Simulation summary

At the r²SCAN-D4//PBE0-D3(BJ) level, the gas-phase reaction InH2(NHMe) → InH2 + NHMe (remark: not checked against measurements) shows a bond dissociation enthalpy, ΔH_298 of 269.0 kJ mol⁻¹.
At the ωB97M(2)//PBE0-D3(BJ) level, the gas-phase reaction PMe2Et → PMe2 + Et shows a bond dissociation enthalpy, ΔH_298 of 305.0 kJ mol⁻¹.